formula, space group, case, theory, remark, total spin magnetic moment of the cell [μB], maximum spin magnetic moment on a single atom [μB]
monoclinic Hf2TiVO8, Pm, "P-on-O substitution (site 3 of 8), substitution level 1/16", PBEsol, -, 1, 0.614
tetragonal Sr2ZrSnO6, I4/m, "neutral Zr monovacancy, supercell of 40 atoms", PBE, -, 4, 0.393
SiS2-type beryllium chloride, -, "Te-on-Cl substitution, with 12.5% tellurium", rev-vdW-DF2, -, 1, 0.453
orthorhombic Pb2FeNbO6, Pmm2, "N-on-O substitution (next to 2 Nb), with 16.7% nitrogen", PBEsol+U, "not the ground state; doubtful: the moment doesn't fit the electron count, so bands are partly filled on this k-mesh", 4.103, 4.120